Simulation summary

Neutral V_Si (next to 2 Ni, 2 Pt and 6 Ti) in NiPt2Si3Ti3 (space group Imm2) (periodic cell with 36 atoms) was studied in HSE06 hybrid DFT, where its calculated widest gap near the Fermi level equals 0.308 eV.

Ru2Si (space group Pnma) was studied in HSE06 hybrid DFT, where its calculated band gap equals 0.0 eV.

Within r²SCAN+rVV10, At2Cd (space group C2/m) is found to have a hole mass (harmonic mean over directions) of 0.641 m_e, a shear modulus (Hill average) of 8.84 GPa, a Young's modulus (Hill average) of 22.91 GPa and a Poisson's ratio (Hill average) of 0.296.

Within HSE06 hybrid DFT, the (010) surface of CsNa2F3 (space group Immm) (4.6 Å film) is found to have a calculated smallest direct gap of 6.971 eV.